{"formula": "O vacancy with added H near the amorphous HfO₂/amorphous SiO₂ interface", "case": "z = 0.3 Å into amorphous HfO₂, with z = 0 at interface 1", "xc": "r2SCAN", "remark": "one site in one model; a lower structure may be missing; not checked against measurements", "binding energy (positive if bound) relative to interstitial H 4.0 Å into the amorphous SiO2 (Fermi level at mid-gap of amorphous HfO2) [eV]": 1.70}